Relaxed structures from a DFT study of cyclo[CCHCHCHCHCH] adsorbed on Si-terminated Mo5Si3(110)

They can include metastable forms and reference structures, such as a clean host or a free molecule. Learned potentials proposed many of the starting structures, and made any amorphous part.

A slab (C6H5Mo30Si24), relaxed in rev-vdW-DF2 with the first 21 atoms held:
65
Lattice="10.0396 0 0 -0.743 10.012 0 0 0 25" pbc="T T F"
Si 9.141 0.834 6
Si 7.344 2.503 6
Si 5.547 4.172 6
Si 3.75 5.84 6
Si 1.953 7.509 6
Si 0.156 9.178 6
Mo 6.842 0.161 7.01
Mo 1.4 1.508 7.01
Mo 3.248 3.498 7.01
Mo 7.846 4.845 7.01
Mo -0.346 6.835 7.01
Mo 4.251 8.183 7.01
Si 4.121 0.834 7.129
Si 0.527 4.172 7.129
Si 6.973 7.509 7.129
Mo 8.93 2.409 8.058
Mo 5.758 2.597 8.058
Mo 5.335 5.746 8.058
Mo 2.164 5.935 8.058
Mo 1.741 9.083 8.058
Mo 8.61 9.272 8.058
Mo 5 0.017 9.425
Si 0.761 0.853 9.382
Si 7.474 0.859 9.38
Mo 3.241 1.648 9.441
Mo 1.408 3.358 9.441
Si 7.213 4.147 9.38
Si 3.888 4.153 9.382
Mo -0.352 4.989 9.425
Mo 7.848 6.682 9.424
Si 0.279 7.505 9.378
Si 3.626 7.513 9.378
Mo 6.097 8.336 9.424
Mo 5.343 5.776 10.706
Mo 2.147 5.918 10.726
Mo 1.758 9.1 10.726
Mo 8.602 9.242 10.705
Mo 8.948 2.441 10.79
Mo 5.739 2.566 10.79
Mo 6.831 0.107 11.705
Mo 1.416 1.51 11.738
Mo 3.233 3.496 11.738
Mo 7.857 4.9 11.704
Mo -0.353 6.824 11.737
Mo 4.259 8.195 11.737
Si 6.972 7.51 11.845
Si 4.129 0.828 11.854
Si 0.519 4.178 11.854
Si 9.13 0.76 12.724
Si 5.559 4.245 12.726
Si 3.747 5.845 12.748
Si 0.158 9.173 12.748
Si 7.344 2.503 12.842
Si 1.953 7.509 12.753
C 7.369 2.509 14.735
H 6.433 0.563 14.938
H 8.312 4.457 14.886
C 7.917 3.598 15.437
C 6.854 1.424 15.467
C 7.964 3.593 16.83
C 6.876 1.434 16.86
H 6.462 0.59 17.415
H 8.405 4.439 17.36
C 7.439 2.514 17.543
H 7.47 2.517 18.634

A slab (C6H5Mo30Si24), relaxed in rev-vdW-DF2 with the first 21 atoms held:
65
Lattice="10.0396 0 0 -0.743 10.012 0 0 0 25" pbc="T T F"
Si 9.141 0.834 6
Si 7.344 2.503 6
Si 5.547 4.172 6
Si 3.75 5.84 6
Si 1.953 7.509 6
Si 0.156 9.178 6
Mo 6.842 0.161 7.01
Mo 1.4 1.508 7.01
Mo 3.248 3.498 7.01
Mo 7.846 4.845 7.01
Mo -0.346 6.835 7.01
Mo 4.251 8.183 7.01
Si 4.121 0.834 7.129
Si 0.527 4.172 7.129
Si 6.973 7.509 7.129
Mo 8.93 2.409 8.058
Mo 5.758 2.597 8.058
Mo 5.335 5.746 8.058
Mo 2.164 5.935 8.058
Mo 1.741 9.083 8.058
Mo 8.61 9.272 8.058
Mo 5.004 0.019 9.428
Si 0.774 0.836 9.383
Si 7.472 0.838 9.386
Mo 3.243 1.654 9.428
Mo 1.416 3.351 9.398
Si 3.875 4.178 9.385
Si 7.226 4.175 9.402
Mo -0.363 4.998 9.443
Mo 7.862 6.681 9.444
Si 0.273 7.503 9.407
Si 3.627 7.506 9.383
Mo 6.086 8.333 9.399
Mo 8.93 2.445 10.745
Mo 5.754 2.594 10.727
Mo 5.37 5.745 10.741
Mo 2.133 5.944 10.745
Mo 1.755 9.095 10.723
Mo 8.615 9.245 10.738
Mo 6.835 0.159 11.737
Mo 1.417 1.522 11.731
Mo 3.25 3.491 11.736
Si 0.602 4.117 11.739
Si 6.905 7.57 11.741
Mo 4.259 8.2 11.732
Si 4.125 0.838 11.846
Mo 7.884 4.897 11.91
Mo -0.377 6.802 11.901
Si 9.144 0.835 12.747
Si 3.751 5.845 12.745
Si 7.341 2.49 12.767
Si 5.535 4.171 12.773
Si 1.975 7.531 12.777
Si 0.178 9.207 12.757
C 8.758 5.758 13.82
H 0.065 4.061 14.131
H 7.466 7.508 14.067
C 8.249 6.89 14.515
C -0.348 4.978 14.565
C 0.068 5.315 15.848
C 8.674 7.249 15.799
H 8.259 8.143 16.27
H 0.79 4.679 16.363
C -0.426 6.47 16.464
H -0.084 6.75 17.462

A slab (C6H5Mo30Si24), relaxed in rev-vdW-DF2 with the first 21 atoms held:
65
Lattice="10.0396 0 0 -0.743 10.012 0 0 0 25" pbc="T T F"
Si 9.141 0.834 6
Si 7.344 2.503 6
Si 5.547 4.172 6
Si 3.75 5.84 6
Si 1.953 7.509 6
Si 0.156 9.178 6
Mo 6.842 0.161 7.01
Mo 1.4 1.508 7.01
Mo 3.248 3.498 7.01
Mo 7.846 4.845 7.01
Mo -0.346 6.835 7.01
Mo 4.251 8.183 7.01
Si 4.121 0.834 7.129
Si 0.527 4.172 7.129
Si 6.973 7.509 7.129
Mo 8.93 2.409 8.058
Mo 5.758 2.597 8.058
Mo 5.335 5.746 8.058
Mo 2.164 5.935 8.058
Mo 1.741 9.083 8.058
Mo 8.61 9.272 8.058
Mo 5.001 0.017 9.426
Si 0.761 0.853 9.382
Si 7.475 0.859 9.381
Mo 3.241 1.648 9.441
Mo 1.408 3.358 9.441
Si 7.214 4.146 9.379
Si 3.888 4.154 9.382
Mo -0.352 4.99 9.425
Mo 7.848 6.682 9.424
Si 0.279 7.506 9.377
Si 3.626 7.513 9.378
Mo 6.097 8.336 9.424
Mo 5.343 5.777 10.706
Mo 2.148 5.918 10.726
Mo 1.758 9.1 10.726
Mo 8.603 9.242 10.705
Mo 8.949 2.441 10.789
Mo 5.74 2.567 10.791
Mo 6.831 0.109 11.707
Mo 1.416 1.511 11.738
Mo 3.233 3.496 11.738
Mo 7.858 4.902 11.702
Mo -0.353 6.825 11.737
Mo 4.26 8.196 11.738
Si 6.972 7.511 11.845
Si 4.129 0.829 11.855
Si 0.519 4.178 11.854
Si 9.13 0.76 12.725
Si 5.56 4.246 12.727
Si 3.748 5.845 12.748
Si 0.159 9.174 12.748
Si 7.348 2.504 12.841
Si 1.954 7.509 12.753
C 7.394 2.531 14.734
H 8.371 4.465 14.849
H 6.429 0.604 14.973
C 7.967 3.62 15.416
C 6.867 1.466 15.485
C 8.024 3.636 16.808
C 6.901 1.496 16.878
H 8.484 4.482 17.322
H 6.476 0.668 17.449
C 7.485 2.577 17.541
H 7.52 2.594 18.632

A slab (C6H5Mo30Si24), relaxed in rev-vdW-DF2 with the first 21 atoms held:
65
Lattice="10.0396 0 0 -0.743 10.012 0 0 0 25" pbc="T T F"
Si 9.141 0.834 6
Si 7.344 2.503 6
Si 5.547 4.172 6
Si 3.75 5.84 6
Si 1.953 7.509 6
Si 0.156 9.178 6
Mo 6.842 0.161 7.01
Mo 1.4 1.508 7.01
Mo 3.248 3.498 7.01
Mo 7.846 4.845 7.01
Mo -0.346 6.835 7.01
Mo 4.251 8.183 7.01
Si 4.121 0.834 7.129
Si 0.527 4.172 7.129
Si 6.973 7.509 7.129
Mo 8.93 2.409 8.058
Mo 5.758 2.597 8.058
Mo 5.335 5.746 8.058
Mo 2.164 5.935 8.058
Mo 1.741 9.083 8.058
Mo 8.61 9.272 8.058
Mo 5.004 0.016 9.424
Si 0.79 0.818 9.394
Si 7.474 0.836 9.379
Mo 3.245 1.655 9.433
Mo 1.409 3.355 9.403
Si 3.863 4.179 9.38
Si 7.223 4.175 9.394
Mo -0.361 4.995 9.421
Mo 7.871 6.684 9.43
Si 0.29 7.516 9.427
Si 3.6 7.504 9.395
Mo 6.086 8.326 9.392
Mo 8.932 2.447 10.743
Mo 5.749 2.58 10.733
Mo 5.361 5.733 10.717
Mo 2.128 5.915 10.8
Mo 1.757 9.095 10.824
Mo 8.595 9.272 10.754
Mo 6.822 0.138 11.723
Mo 1.43 1.621 11.729
Mo 3.238 3.477 11.73
Si 6.932 7.545 11.729
Mo 4.352 8.202 11.716
Si 4.131 0.828 11.837
Si 0.568 4.162 11.763
Mo 7.841 4.827 11.839
Mo 9.527 6.787 11.902
Si 9.144 0.893 12.744
Si 3.838 5.856 12.743
Si 7.316 2.469 12.783
Si 5.527 4.139 12.78
Si 2.088 7.483 12.772
Si 0.159 9.365 12.767
C 8.911 5.787 14.001
C 8.805 7.223 14.01
C -0.017 7.95 13.962
H 7.958 5.23 14.141
H 7.835 7.723 14.08
C 1.259 7.348 14.52
C 0.06 5.191 14.625
H 0.026 4.125 14.867
C 1.14 5.942 14.957
H 1.772 7.997 15.25
H 1.981 5.495 15.49
